Calculated properties

With HSE, we obtain for the CrH$_6$Sc$_2$ (111) surface [Fm-3m, no. 225] (15.0 Å film) an E$_{vac}$ − E$_{VBM}$ of 3.54 eV.
Calculations on the (110) surface of LaInOSe2 [Aem2] (7.9 Å film) with HSE yield an E$_{vac}$ − E$_{VBM}$ of 5.93 eV.
With HSE06+D3(BJ), we obtain for a sheet of Pt5Se7Te3 [Cm] (2 layers) (remark: doubtful: this k-mesh is coarse for a metal) an E$_{vac}$ − E$_{VBM}$ of 5.35 eV.
With HSE, we obtain for the laurionite-type BaClHO (010) surface (9.5 Å film) an E$_{vac}$ − E$_{VBM}$ of 6.66 eV.
Calculations on the ordered In$_{0.5}$Ga$_{0.5}$P (010) surface [Pmc2$_1$, no. 26] (13.9 Å film) with r²SCAN yield an E$_{vac}$ − E$_{VBM}$ of 5.23 eV.
With sX-LDA, we obtain for Rb$_{2}$KRhCl$_{6}$(10$\bar{1}$0) surface [P$\bar{3}$m1, no. 164] (t$_{film}$ = 12.1 Å) an E$_{vac}$ − E$_{VBM}$ of 6.81 eV.
With r²SCAN, we obtain for the AgSe$_2$Y (001) surface [P2$_1$2$_1$2$_1$, no. 19] (20.4 Å film) an E$_{vac}$ − E$_{VBM}$ of 6.05 eV.
Calculations on the ordered Rb$_2$S$_{0.5}$Se$_{0.5}$ (101) surface [P4/mmm, no. 123] (13.5 Å film) with r²SCAN yield an E$_{vac}$ − E$_{VBM}$ of 3.08 eV.
Calculations on the AlO$_4$V (001) surface [C2/m, no. 12] (12.1 Å film) with GGA-PBEsol yield an E$_{vac}$ − E$_{VBM}$ of 7.08 eV.
With GGA-PBEsol, we obtain for the (100) surface of Li2Ba2ThS5 [C2/m] (12.0 Å film) an E$_{vac}$ − E$_{VBM}$ of 4.85 eV.
Calculations on the O$_4$PtSn (110) surface [I4$_1$md, no. 109] (11.6 Å film) with HISS+SOC yield an E$_{vac}$ − E$_{VBM}$ of 8.68 eV.
Calculations on the (001) surface of Sr2SnS3 [C2/c] (11.9 Å film) with HSE yield an E$_{vac}$ − E$_{VBM}$ of 3.87 eV.